First-principles data

the reaction CHCHO* → C2H2* + O* on Mo(110); r2SCAN+rVV10//rev-vdW-DF2 (remark: the same calculation in rev-vdW-DF2 missed its lab check; the top lies below the separated reactants or products); reaction barrier measured from the adsorbed reactant: -0.03 eV
the reaction cyclo[CCHCH2CHCHCHCHCH]* → CHCHCHCHCHCH2CHC* on Al-terminated θ-CuAl2(001); RPBE//rev-vdW-DF2; reaction barrier measured from the adsorbed reactant: 1.22 eV
the reaction CH2CHCH2* → CH2CHCH* + H* on Si-terminated CoSi2(111); rev-vdW-DF2 (remark: this method missed its lab check; the barrier may be too low, as DFT didn't follow the whole path); reaction barrier measured from the adsorbed reactant: 0.89 eV
the reaction AlH2F* → AlH2* + F* on Al-terminated Al3Ta(110); RPBE//rev-vdW-DF2 (remark: the top lies below the separated reactants or products); reaction barrier measured from the adsorbed reactant: 0.59 eV; apparent activation barrier, referenced to the gas-phase reactant: -0.98 eV
HBr* dissociation to Br* and H* on the Si-terminated Mo3Si(110) surface; optB88-vdW//rev-vdW-DF2 (remark: the same calculation in rev-vdW-DF2 missed its lab check); reaction barrier measured from the adsorbed reactant: 0.03 eV; apparent activation barrier, referenced to the gas-phase reactant: -0.35 eV
the reaction AlH2F* → AlH2* + F* on Al/Rh-terminated RhAl(110); r2SCAN+rVV10//rev-vdW-DF2 (remark: the same calculation in rev-vdW-DF2 missed its lab check; the saddle has no imaginary mode on a rigid slab); reaction barrier measured from the adsorbed reactant: 1.52 eV; apparent activation barrier, referenced to the gas-phase reactant: -2.06 eV
reaction AlHCl2(a) → AlCl2(a) + H(a) on Al-terminated γ-TiAl(110); RPBE//rev-vdW-DF2; reaction barrier measured from the adsorbed reactant: 0.21 eV; apparent activation barrier, referenced to the gas-phase reactant: -1.13 eV
H-elimination step cyclo[C(CH2CH3)(O)CHCHCHCHCH]* → cyclo[C(CH2CH3)(O)CHCCHCHCH]* + H* on an Ru(0001) slab; optB88-vdW//rev-vdW-DF2 (remark: the same calculation in rev-vdW-DF2 missed its lab check); reaction barrier measured from the adsorbed reactant: 0.90 eV
dissociation of adsorbed RhCl(PF3)2 to adsorbed RhCl(PF3) and PF3 on the Rh(111) surface with CH3 preadsorbed at a coverage of 6.4 nm⁻², 1.57 nm² cell; rev-vdW-DF2 (remark: this method missed its lab check on clean surfaces' barriers; the barrier may be too high, as the path starts above the reactants' lowest state); reaction barrier measured from the adsorbed reactant: 0.84 eV; apparent activation barrier, referenced to the gas-phase reactant: -1.97 eV; difference in gas-referenced transition-state energy between the covered and clean surfaces (covered − clean): 1.23 eV
the reaction Hf(NH3)Cl2* → Hf(NH2)Cl2* + H* on Hf/N-terminated HfN(100); rev-vdW-DF2 (remark: this method missed its lab check; the program warned about an electronic state; the barrier may be too low, as DFT didn't follow the whole path); reaction barrier measured from the adsorbed reactant: 0.63 eV
the reaction Ti(cyclo[CCHCHCHCHCH])(C6H6)* → Ti(C6H6)* + cyclo[CCHCHCHCHCH]* on Si-terminated C49-TiSi2(021) (axes a < c < b); optB88-vdW//rev-vdW-DF2 (remark: the same calculation in rev-vdW-DF2 missed its lab check); reaction barrier measured from the adsorbed reactant: 0.45 eV
bond cleavage in CHCHC* yielding CHCC* + H* on ε-TaN(10-11) terminated by N atoms; rev-vdW-DF2 (remark: this method missed its lab check; a much lower path may exist); reaction barrier measured from the adsorbed reactant: 1.71 eV
the reaction MoI4* → MoI3* + I* on Mo/Si-terminated tetragonal MoSi2(110); r2SCAN+rVV10//rev-vdW-DF2 (remark: the same calculation in rev-vdW-DF2 missed its lab check; the saddle has no imaginary mode on a rigid slab); reaction barrier measured from the adsorbed reactant: 0.58 eV; apparent activation barrier, referenced to the gas-phase reactant: -5.54 eV
surface reaction CHCC(C)CHCHC_ads → CHCCCHCHC_ads + C_ads over Ir(211); r2SCAN+rVV10//rev-vdW-DF2 (remark: the same calculation in rev-vdW-DF2 missed its lab check; a much lower path may exist); reaction barrier measured from the adsorbed reactant: 1.65 eV
H-transfer step from adsorbed CH2NC to the Co(0001) surface, CH2NC* → CHNC* + H*; RPBE//rev-vdW-DF2; reaction barrier measured from the adsorbed reactant: 0.76 eV
CH3CHCH2(ads) → CH3CHCH(ads) + H(ads) on Al-terminated Al3Ti(110); RPBE//rev-vdW-DF2 (remark: the reactant is unbound in this method, so this means little); reaction barrier measured from the adsorbed reactant: 0.80 eV
SiH3OH* dissociation into SiH3* and OH* on W(110); r2SCAN+rVV10//rev-vdW-DF2 (remark: the same calculation in rev-vdW-DF2 missed its lab check; it probably has a faster way to split); reaction barrier measured from the adsorbed reactant: 0.64 eV; apparent activation barrier, referenced to the gas-phase reactant: -2.69 eV
hydrogen transfer from adsorbed CH3N to the Si-terminated TiSi(210) surface (b < c < a setting) to form adsorbed CH2N; r2SCAN+rVV10//rev-vdW-DF2 (remark: the same calculation in rev-vdW-DF2 missed its lab check); reaction barrier measured from the adsorbed reactant: 0.83 eV
CH2C* dissociation into CH2* and C* on the Al-terminated RuAl(100) surface; rev-vdW-DF2 (remark: this method missed its lab check); reaction barrier measured from the adsorbed reactant: 1.67 eV
SiCl2I(ads) → SiCl2(ads) + I(ads) on CoSi(100) with mixed Co/Si termination; optB88-vdW//rev-vdW-DF2 (remark: the same calculation in rev-vdW-DF2 missed its lab check; the top lies below the separated reactants or products); reaction barrier measured from the adsorbed reactant: 0.11 eV
bond cleavage in Mo(NH2)Br* yielding Mo(NH)Br* and H* on the Mo/N-terminated (001) facet of β-phase Mo2N; optB88-vdW//rev-vdW-DF2 (remark: the same calculation in rev-vdW-DF2 missed its lab check; the program warned about an electronic state); reaction barrier measured from the adsorbed reactant: 1.26 eV
breakup of surface-bound I2 into 2 adsorbed I on NbSi2(10-12) terminated by Si; r2SCAN+rVV10//rev-vdW-DF2 (remark: the same calculation in rev-vdW-DF2 missed its lab check; the saddle is mainly another motion than the bond's breaking); reaction barrier measured from the adsorbed reactant: 0.04 eV; apparent activation barrier, referenced to the gas-phase reactant: -0.69 eV
N–O bond cleavage in adsorbed NO, leaving N* and O*, on NiAl(110) with mixed Al/Ni termination; RPBE//rev-vdW-DF2; reaction barrier measured from the adsorbed reactant: 0.35 eV
reaction SiClN(CH3)2* → N(CH3)2* + SiCl* on Si-terminated IrSi(011) (axes b < a < c); optB88-vdW//rev-vdW-DF2 (remark: the same calculation in rev-vdW-DF2 missed its lab check); reaction barrier measured from the adsorbed reactant: 0.79 eV